Sc2GeTe [P-3m1] / DFT-LDA (remark: doubtful: it includes the strain energy of another functional's geometry) / heat of formation: -0.98 eV/atom
HgPb3Se2Te2 [Cmmm], -1.2% biaxial strain in the (010) plane / DFT (PBEsol) (remark: doubtful) / strain energy Es: 3.672 meV/atom